Calculated properties

Task: estimate the r2SCAN meta-GGA result for the Cd–H complex (Cd_{In}–H_{i}) in indium monophosphide (charge 0, C3v symmetry, local vibrational mode: the highest of 3 found about its light atoms, mainly a stretch of P-H).
Answer: harmonic frequency shift on replacing the defect's hydrogen with deuterium -679.8 cm^-1 and ν(H)/ν(D) (harmonic, H → D at the defect) 1.395

Task: estimate the DFT (PBEsol) result for the band of the C-H stretch of CH2 bonded to two C (the higher in wavenumber of 2 such; one mode per cell) at the reacting site after the step Ru(chd)(CO)3 → Ru(chd)(CO)2* + CO (chd = 1,3-cyclohexadiene) on hydroxylated α-Al2O3(0001), with 15.3 bridging OH per nm² (1.4 nm² cell) (remark: the product may have lower forms).
Answer: mean length of the bonds involved in the stretch 1.104 Å

Q: What does binary-encounter-Bethe (BEB) theory on G0W0 levels//ωB97X-D3(BJ) give for gaseous Ag(CO) (name: carbonylsilver) (remark: not checked against measurements)?
A: The total EI cross section (8 eV) is 0.302 Å², the total EI cross section (10 eV) is 0.783 Å², the total EI cross section (12 eV) is 1.19 Å², the total EI cross section (15 eV) is 2.27 Å², the total EI cross section (20 eV) is 4.06 Å² and the total EI cross section (30 eV) is 6.57 Å².

Q: What does r2SCAN-D4/SMD//B3LYP-D4 give for the silicon nitride wet-etch step in which water, aided by H3PO4, cleaves the Si–N bond of Si(NH2)2-NH in the ring cluster model Si(NH2)2NH(SiH2NH) in aqueous solution (3 further explicit waters, etchant at 1 mol/L, associative path) (remark: this method missed its lab check)?
A: The free energy of the pre-reaction complex with respect to the isolated reactants at 25 °C is -9.8 kJ mol⁻¹, the relative Gibbs energy of TS1 (Si-O formation, 25 °C, separated reactants taken as zero) is 1.8 kJ mol⁻¹, the Gibbs energy change from the separated reactants to the first intermediate (adduct) at 25 °C is -10.2 kJ mol⁻¹, the ΔG of the second intermediate vs. separated reactants (adduct, 25 °C) is -43.1 kJ mol⁻¹, the TS3 free energy referenced to the free reactants (H transfer, 25 °C) is -43.0 kJ mol⁻¹ and the relative Gibbs energy of intermediate 3 (adduct, 25 °C, separated reactants = 0) is -66.8 kJ mol⁻¹.

Task: estimate the HSE06 hybrid DFT result for the Pt–Se complex (Pt_{Si}–Se_{Si}) in elemental silicon (charge 0, spin 1, about C3v symmetry, nucleus: Pt with 3 Si at 2.31 to 2.32 Å and 1 Se at 2.50 Å, part of the defect and with the most spin) (remark: transition-metal guests' couplings missed their lab check; the ground state is unsure; sensitive to the k-mesh; rough, as it's sensitive to the k-mesh; the orbital term is left out, and may be large).
Answer: anisotropic ¹⁹⁵Pt hyperfine coupling constant b (A∥ = a + 2b) -149 MHz

Task: estimate the ωB97X-D3(BJ) result for the transition state of the gas-phase silylation Ta(CH3O)5 + SiH4 → Ta(CH3O)4(SiH3) + CH3OH (singlet path).
Answer: forming H–O bond length 1.22 Å and MBO(H···O) for the bond being formed 0.43

Task: estimate the r2SCAN meta-GGA result for the Ag–H complex (Ag_{Zn}–H_{i}) in zinc-blende ZnS (charge 0, C3v symmetry, local vibrational mode: the highest of 4, mainly a stretch of S-H).
Answer: v = 0 → 1 transition wavenumber in this mode's one-dimensional anharmonic potential 2189 cm^-1, anharmonic first-overtone frequency 4268 cm^-1, anharmonic fundamental wavenumber with deuterium substituted for hydrogen 1597 cm^-1, anharmonic H/D frequency ratio 1.370 and relative frequency shift due to anharmonicity Δν_anh/ν_harm -6.3 %

Task: estimate the DD-PBE0 on HSE06 geometries result for the Hf–Li complex (Hf_{Ga}–Li_{Ga}) in β-gallium sesquioxide (C2/m, monoclinic) (charge +1, spin 1, on the Ga site with 4 O at a mean 1.84 Å and the Ga site with 6 O at a mean 2.00 Å, about C1 symmetry, nucleus: O with 2 Ga at 1.89 to 2.01 Å and 1 Li at 1.93 Å, 2.99 Å from the atom with the most spin).
Answer: isotropic hyperfine parameter a for ¹⁷O -30.1 MHz, ¹⁷O dipolar hyperfine coupling T (A∥ = a_iso + 2T) -64.4 MHz, ¹⁷O quadrupole coupling constant -12.9 MHz and spin density integrated over the atom's Voronoi cell 0.848 electrons